Computed values

## C dangling bond (backed by three Si) near the interface of nitrided SiO2 on 4H-SiC(11-20), 0.8 Å into the 4H-SiC from interface 1
hybrid DFT (HSE06) results
remark: one site in one model; this method failed its lab check
vertical level above valence band of 4H-SiC (charge 0 to -1): 2.26 eV
relaxation energy after the vertical transition (charge 0 to -1): 0.65 eV
vertical level above valence band of 4H-SiC (charge -1 to 0): 0.97 eV
relaxation energy after the vertical transition (charge -1 to 0): 0.64 eV
mass-weighted displacement ΔQ between the charge states (0/-1): 1.3 amu^½ Å